crystal  symmetry  case  theory  remark  mean phonon-defect scattering rate (2 THz) [ns⁻¹]  mean phonon-defect scattering rate (3 THz) [ns⁻¹]  mean phonon-defect scattering rate (4 THz) [ns⁻¹]  mean phonon-defect scattering rate (6 THz) [ns⁻¹]  mean phonon-defect scattering rate (8 THz) [ns⁻¹]  mean phonon-defect scattering rate (12 THz) [ns⁻¹]
3C-SiC  F-43m  interstitial As, charge +5, no free-carrier scattering, 1e20 defects/cm³  HSE06 (partly with r²SCAN force constants) + T-matrix and Boltzmann transport  the same calculation in r2SCAN missed its lab check on dopants that give free carriers; the defect's scattering is probably a little low  0.58  3.3  13  180  230  260